* orthorhombic Pb2CdSnTe4 in Cmme: r²SCAN enthalpy of formation -0.41 eV per atom
* rhombohedral PbGe4 in R-3m: r2SCAN+rVV10 (remark: doubtful: it includes the strain energy of another functional's geometry) enthalpy of formation 0.12 eV per atom
* rhombohedral MgHg3S2Se2 in R3m: r²SCAN enthalpy of formation -0.54 eV per atom
* cubic MoCr4In in F-43m: r2SCAN+rVV10 enthalpy of formation 0.31 eV per atom
* tetragonal ZrNbNi2Si4 in P4mm: PET-OMat-S (machine-learned potential) enthalpy of formation -0.62 eV per atom
* Ga2AlSb2As in C2221: rev-vdW-DF2 enthalpy of formation -0.22 eV per atom
* YRu3B2 in P6/mmm: r²SCAN enthalpy of formation -0.51 eV per atom
* BaSrAgBi in F-43m: PBEsol enthalpy of formation -0.64 eV per atom
* tetragonal Rb2ZnCl2Br2 in I4/mmm: SevenNet-l3i5 (machine-learned potential) enthalpy of formation -1.55 eV per atom
* rhombohedral Sc4Ni3In in R-3m: r2SCAN+rVV10 enthalpy of formation -0.45 eV per atom
* Hf4TiC5 in R-3m: PBEsol enthalpy of formation -0.96 eV per atom
* rhombohedral PtZnPb2O6 in R3: PBEsol enthalpy of formation -0.98 eV per atom
* LiNGeO in R-3: vdW-DF-C09 (remark: doubtful: it includes the strain energy of another functional's geometry) enthalpy of formation -0.61 eV per atom
* Sr2SH2 in I4/mmm: r²SCAN enthalpy of formation -1.31 eV per atom
* orthorhombic CdAlCl5 in Immm: optB88-vdW enthalpy of formation -1.44 eV per atom
* monoclinic Ni3PtPd3Al in C2/c: PET-OMat-S (machine-learned potential) enthalpy of formation -0.26 eV per atom
* rhombohedral MgSc2SiSe6 in R-3: SevenNet-0 (machine-learned potential) enthalpy of formation -1.10 eV per atom
* monoclinic BeCdHgS3 in Cm: HSE06 enthalpy of formation -0.65 eV per atom
* trigonal Pb7Si2C3 in P3m1: PET-OMAD-S (machine-learned potential) enthalpy of formation 0.77 eV per atom
* monoclinic Ag2Cu3PdSn2 in Pm: PET-OMat-S (machine-learned potential) enthalpy of formation -0.07 eV per atom
* Sc2Ti6AsP3 in Amm2: TM (remark: doubtful: it includes the strain energy of another functional's geometry) enthalpy of formation -1.10 eV per atom
* tetragonal VNbO4 in P-421m: PBEsol enthalpy of formation -2.62 eV per atom
* orthorhombic AgAuIn2S4 in P2221: LDA (remark: doubtful: it includes the strain energy of another functional's geometry) enthalpy of formation -0.46 eV per atom
* orthorhombic FePt2Ni in Pmmm: PBEsol enthalpy of formation -0.18 eV per atom
* tetragonal Cu8Ge in I4/mmm: OFR2 (remark: doubtful: it includes the strain energy of another functional's geometry) enthalpy of formation 0.01 eV per atom
* Mo3Ir2Cu3 in R32: r²SCAN enthalpy of formation 0.13 eV per atom
* monoclinic SrAg2GeS3Se in P21: vdW-DF3-opt2 (remark: doubtful: it includes the strain energy of another functional's geometry) enthalpy of formation -0.80 eV per atom
* monoclinic NiNb2S4Se2 in C2/m: r2SCAN+D3(BJ) enthalpy of formation -0.96 eV per atom
* orthorhombic LaRu2Si in Cmcm: PBEsol enthalpy of formation -0.55 eV per atom
* monoclinic CdHgZn6Te8 in Cm: PET-OMAD-S (machine-learned potential) enthalpy of formation -0.35 eV per atom
* orthorhombic Hf4RhCu in Cmmm: PET-MAD-S 1.6 (machine-learned potential) enthalpy of formation -0.41 eV per atom
* orthorhombic CdMnSSe in Pmm2, FM: r²SCAN (remark: doubtful: it includes the strain energy of another functional's geometry) enthalpy of formation -0.88 eV per atom